First-principles data

aluminum (Fm-3m), -3.6% isotropic strain within the (110) plane by r2SCAN → N(E_F) 0.354 states/eV per atom, average electron speed at the Fermi level 15.51 10⁵ m/s
Pb2HgH6 (I4/mmm) by r2SCAN → N(E_F) 0.119 states/eV per atom
TiBiRu2O6 (R3) by PBEsol → N(E_F) 1.077 states/eV per atom
BaSrTa2O6 (Amm2) by PW91 (remark: doubtful) → N(E_F) 0.256 states/eV per atom
cubic zirconium nitride, under uniaxial strain of +3% in the [001] direction by PBE → N(E_F) 0.352 states/eV per atom, average electron speed at the Fermi level 9.645 10⁵ m/s, total energy per atom referenced to zero strain 14.61 meV per atom, σ (uniaxial, tension positive) 12.37 GPa
CuZnInSb2 (Pmmm) by r2SCAN (remark: doubtful) → N(E_F) 0.441 states/eV per atom
WVS2Te2 (P3m1) by rVV10 → N(E_F) 0.305 states/eV per atom, spin polarization near E_F -54.26 %, maximum atom-resolved spin moment 0.647 Bohr magnetons
delta-titanium nitride, under uniaxial strain of -1% in the [001] direction by PBE+D3(BJ)-ATM → N(E_F) 0.408 states/eV per atom, average electron speed at the Fermi level 7.289 10⁵ m/s, total energy per atom referenced to zero strain 1.882 meV per atom, σ (uniaxial, tension positive) -6.526 GPa
Cs2AuTiF6 (Fm-3m), at 3 GPa by LDA → N(E_F) 0.566 states/eV per atom
BaSnO2S (P4/mmm), pressure: 10 GPa by PBE → N(E_F) 0.072 states/eV per atom
La2O2In2Se3S, isolated sheet by revPBE+D3(BJ) → N(E_F) 0.267 states/eV per atom
HfZrCSe (R3m), -1.2% biaxial strain in the (0001) plane by PBE (remark: doubtful: the smearing may have much effect on the result) → N(E_F) 0.298 states/eV per atom
manganese telluride (P63/mmc) by LDA (remark: doubtful) → N(E_F) 0.999 states/eV per atom
WSeTe (P3m1), pressure: 2 GPa by r2SCAN+rVV10 → N(E_F) 0.251 states/eV per atom, average electron speed at the Fermi level 3.715 10⁵ m/s
vanadium monoboride (Fm-3m), under uniaxial strain of -0.75% in the [110] direction by LDA → N(E_F) 0.263 states/eV per atom, average electron speed at the Fermi level 4.376 10⁵ m/s, total energy per atom referenced to zero strain 0.579 meV per atom, σ (uniaxial, tension positive) -2.652 GPa
SnPbGe2 (P-4m2), -3% strain along the [001] axis, no transverse cell relaxation by PBEsol → N(E_F) 0.098 states/eV per atom, total energy per atom referenced to zero strain 6.535 meV per atom, σ (uniaxial, tension positive) -2.248 GPa
Co4FePt3 (I4/mmm), +3% isotropic strain within the (001) plane by PBEsol → N(E_F) 1.138 states/eV per atom, spin polarization near E_F -68.93 %, maximum atom-resolved spin moment 2.916 Bohr magnetons, average in-plane stress (tensile positive) 7.668 GPa
CoFe (Cmm2), +4.5% isotropic strain within the (010) plane by r2SCAN → N(E_F) 0.671 states/eV per atom, spin polarization near E_F -57.71 %, maximum atom-resolved spin moment 2.832 Bohr magnetons [lab value: unstrained CoFe (Pm-3m): ordered moment = 2.8 μB (for Fe, ordered alloy, approximate, neutron diffraction and magnetization)]
MgCoO2 (R-3m), pressure: 4 GPa by PBEsol → N(E_F) 0.648 states/eV per atom, average electron speed at the Fermi level 1.493 10⁵ m/s, spin polarization near E_F -100 %, maximum atom-resolved spin moment 2.496 Bohr magnetons
TiV (Cmmm) by r2SCAN+D3(BJ) → N(E_F) 1.921 states/eV per atom, average electron speed at the Fermi level 3.095 10⁵ m/s
TiZrGe (Cmcm), -2.4% isotropic strain within the (001) plane by r2SCAN+SOC → N(E_F) 1.131 states/eV per atom
Pd3Zn3Al2 (Pmm2), pressure: 3 GPa by PBE → N(E_F) 0.291 states/eV per atom
Ba2TiMnO6 (P4/mmm), at the lattice parameters of Ba2ZrMnO6 by AM05 → N(E_F) 0.210 states/eV per atom, spin polarization near E_F 78.48 %, maximum atom-resolved spin moment 2.825 Bohr magnetons
CuFe7C2 (P4/mmm) by LDA → N(E_F) 0.540 states/eV per atom, spin polarization near E_F -24.47 %, maximum atom-resolved spin moment 2.950 Bohr magnetons
nickel monosilicide (Pmmn) by PBE → N(E_F) 0.271 states/eV per atom, average electron speed at the Fermi level 5.913 10⁵ m/s
Sn2CGe (R3m) by PBEsol → N(E_F) 0.181 states/eV per atom, average electron speed at the Fermi level 6.063 10⁵ m/s
Fe3NiO (Pm-3m) by PBEsol (remark: doubtful) → N(E_F) 0.888 states/eV per atom, spin polarization near E_F -83.11 %
Ga2PSb (R3m) by PBE+D3(BJ) → N(E_F) 0.024 states/eV per atom
fcc platinum by r2SCAN → N(E_F) 1.914 states/eV per atom, average electron speed at the Fermi level 4.098 10⁵ m/s, modulus of rigidity (Hill average) 55.31 GPa, polycrystalline Young's modulus (Hill) 155.4 GPa, elastic stiffness constant C11 332.1 GPa, elastic stiffness constant C12 242.3 GPa [lab value: shear modulus = 61 GPa (fcc), Young's modulus = 169 GPa (polycrystal, 293 K, annealed at 700 C, dynamic), C11 = 347 GPa (fcc), C12 = 251 GPa (cubic, single crystal, 298 K)]
CsCu4Se3 (P4/mmm) by r2SCAN → N(E_F) 0.360 states/eV per atom
Ga2TeS (R-3m) by PBE → N(E_F) 0.423 states/eV per atom, average electron speed at the Fermi level 9.544 10⁵ m/s
rock-salt vanadium carbide (Fm-3m) by PW91 → N(E_F) 0.538 states/eV per atom, average electron speed at the Fermi level 4.844 10⁵ m/s